When tetragonal Ni5Be3 intermetallic in P4/mmm is calculated with DFT (r2SCAN), the G is 112 GPa and the Young's modulus E is 284 GPa. When orthorhombic strontium lead titanium oxide SrPbTi2O6 in Amm2 is calculated with r2SCAN+U, the G is 70 GPa and the Young's modulus E is 174 GPa.